First-principles data

MACE-MPA-0 (machine-learned potential) predicts that Si2GeO6 (space group C2) has an energy of mixing from SiO2 and GeO2 in the P3221 structure of 8.072 meV/atom.